r²SCAN+U+rVV10 predicts that Ba$_{2}$TiOF$_{6}$ (Cc, #9) has an incompressibility of 68 GPa.
Boltzmann equation in r²SCAN gives LiN (Immm, #71) a r2SCAN BTE coherent share of κ$_{lat}$ at 300 K of 4.00 % and an average phonon linewidth-to-frequency ratio at 300 K from the Boltzmann transport equation with r2SCAN of 2.30 %.